Calculated properties

## GaB2As3 (Imm2), (100) surface, 3.6 Å film
PBE results
surface formation energy: 0.61 J/m²

## ZrTiSi2 (Pmn21), (100) surface, 7.5 Å film
PBEsol results
remark: doubtful: it includes the strain energy of another functional's geometry
surface formation energy: 2.06 J/m²

## In₂Al₃As₅ (I4̄m2), (100) face, 4.1 Å thick film
PBEsol results
surface formation energy: 0.58 J/m²

## GeSiN₂O (Cm), (010) face, 4.5 Å thick film
SevenNet-l3i5+D3(BJ) (machine-learned potential) results
surface formation energy: 2.28 J/m²

## Pd₂GeSi (P2₁/m), (010) face, 5.2 Å thick film
PBEsol results
surface formation energy: 1.40 J/m²

## Si2CGe (P3m1), (11-20) surface, 6.9 Å film
PBEsol results
remark: doubtful: it includes the strain energy of another functional's geometry
surface formation energy: 0.46 J/m²

## PdSe₂ (Pa3̄), (010) face, 6.4 Å thick film
PBE results
remark: doubtful: it includes the strain energy of another functional's geometry
surface formation energy: 0.11 J/m²

## Ru₂NiCu (R3̄m), (112̄0) face, 7.8 Å thick film
PET-OMat-S (machine-learned potential) results
surface formation energy: 2.26 J/m²

## YSc₄N₅ (C2/m), (100) face, 13.9 Å thick film
PBE results
remark: doubtful: it includes the strain energy of another functional's geometry
surface formation energy: 2.91 J/m²

## CrMnTe₂ (P3̄m1), (112̄0) face, 6.1 Å thick film
PBEsol results
surface formation energy: 0.73 J/m²

## PbGeO₄ (Cmmm), (010) face, 3.4 Å thick film
revPBE+D3(BJ) results
remark: doubtful: it includes the strain energy of another functional's geometry
surface formation energy: 1.40 J/m²

## α-PbO2-type SnO₂, (001) face, 10.5 Å thick film
r2SCAN results
surface formation energy: 1.74 J/m²

## InAlAs₂ (P3m1), (112̄0) face, 10.4 Å thick film
MS2 results
remark: doubtful: it includes the strain energy of another functional's geometry
surface formation energy: 0.58 J/m²

## layered hexagonal AlN (P6₃/mmc), (112̄0) face, 16.5 Å thick film
PBEsol results
surface formation energy: 2.15 J/m²

## Ni (Fm3̄m), (311) face, 5.2 Å thick film
MEAM (force field) results
surface formation energy: 2.02 J/m²
observed: Ni (Fm-3m): mean surface energy = 2.28 J/m² (solid-vapor surface)

## Ni₃Fe (I4/mmm), (100) face, 7.1 Å thick film
PBE results
surface formation energy: 2.28 J/m²

## tetragonal ZrAl₃, (100) face, 10.0 Å thick film
r2SCAN results
remark: doubtful: it includes the strain energy of another functional's geometry
surface formation energy: 1.81 J/m²

## Pb5S3Te2 (R-3m), (11-20) surface, 4.3 Å film
PBEsol results
surface formation energy: 0.25 J/m²

## Ga₄AlP₄As (R3m), (112̄0) face, 3.9 Å thick film
PBEsol results
surface formation energy: 0.68 J/m²

## CsCl-type TiFe, (110) face, 8.2 Å thick film
r2SCAN results
surface formation energy: 2.95 J/m²

## VMnAlB₂ (Amm2), (010) face, 7.3 Å thick film
PBEsol results
remark: doubtful
surface formation energy: 3.47 J/m²

## Pt5NiSi3 (Amm2), (010) surface, 11.3 Å film
PBE results
remark: doubtful: it includes the strain energy of another functional's geometry
surface formation energy: 1.41 J/m²

## Hf₂S (P6₃/mmc), (101̄0) face, 8.8 Å thick film
PBE results
surface formation energy: 2.04 J/m²

## Cd₃SeS₂ (Imm2), (100) face, 8.4 Å thick film
r2SCAN results
surface formation energy: 0.41 J/m²